Calculated properties

cobalt disilicide in Fm-3m, No. 225, brittle cleavage along a (111) sheet of Se solutes occupying Si lattice sites, CaF2-type structure, Se areal density 2.05 nm⁻² or 1 per 4 in-plane primitive cells, neutral supercell, cut between layers spaced 1.53 Å, Si outermost on both faces / r²SCAN+rVV10 on r²SCAN geometries (remark: not checked against measurements) / change in unrelaxed cleavage energy per Se atom with respect to the pristine crystal: -2.15 eV / maximum traction under rigid separation (estimated at the r2SCAN peak-traction opening): 26.4 GPa / relative change in peak traction compared with the pure crystal, estimated at the r2SCAN peak opening: -17.1 %